First-principles data

According to transition-state theory on HSE06-D3(BJ)//r2SCAN+rVV10, (cyclopentadienyl)tris(dimethylamido)hafnium adsorbed on a full inhibitor layer of 1,2,4-triazole (bound by triazole + OH* → C2H2N3* + H2O; 4.2 per nm²), less one molecule per cell, on a-HfO2 (6.7 OH/nm²) (1.19 nm² surface unit cell, gas-phase pressure of 10 Pa) (remark: not checked against measurements; one patch of a glass that a learned potential made; with estimated vibrations) has a log10(equilibrium coverage) of the molecularly adsorbed species at 250 °C, as a fraction of sites and with reactions neglected of -5.2.
At the rev-vdW-DF2//r2SCAN+rVV10 level, the reaction Ru(EtCp)2 → C14H17Ru* + H* (by C-H scission; Ru(EtCp)2 = bis(ethylcyclopentadienyl)ruthenium) at a full inhibitor layer of 1,3-diisopropylimidazol-2-ylidene (bound by IiPr → C9H15N2* + ½ H2; 1.9 per nm²), less one molecule per cell, on Ru (0001), bare (surface cell area 1.57 nm²) (remark: not checked against measurements) shows a transition-state energy relative to the separated reactants of -0.44 eV, an activation barrier from the adsorbed state of 0.02 eV, a change in transition-state energy due to the inhibitor (inhibited − uninhibited, most favorable site on each) of 1.40 eV and a ΔE_r for forming the adsorbed products from the non-interacting reactants of -1.35 eV.
According to r2SCAN+rVV10, HfCl4 adsorbed on a full inhibitor layer of 1,3-diisopropylimidazol-2-ylidene (bound by IiPr → IiPr*; 1.3 per nm²), less one molecule per cell, on bare Cu(111) (1.48 nm² cell) (remark: not checked against measurements) has a non-dissociative adsorption energy (negative if bound) of -1.58 eV.
At the transition-state theory on optB88-vdW//r2SCAN+rVV10 level, the reaction [C11H19O2]* + Ru(EtCp)2 → EtCp* + [C11H19O2]Ru(EtCp)* (Ru(EtCp)2 = bis(ethylcyclopentadienyl)ruthenium) at a full inhibitor layer of 2,2,6,6-tetramethyl-3,5-heptanedione (enol) (bound by Hthd → C11H19O2* + ½ H2; 1.7 per nm²), less one molecule per cell, on bare TiN(100) surface (1.78 nm² surface unit cell, gas-phase pressure of 10 Pa) (remark: not checked against measurements; from a constrained structure, not a true saddle; its electronic state is in doubt; with estimated vibrations) shows a log10(k/s⁻¹) from the adsorbed state at 250 °C of -39.3.